SbNO [Cc] by PBEsol -> calculated E$_{gap}$ 1.19 eV
TiNiGa [I4mm] by optPBE-vdW -> calculated E$_{gap}$ 0.00 eV
Fr3OI [P63/mmc] by HLE17 -> calculated E$_{gap}$ 2.22 eV
InNbO4 [P21212] by evGW0@r2SCAN -> calculated E$_{gap}$ 3.86 eV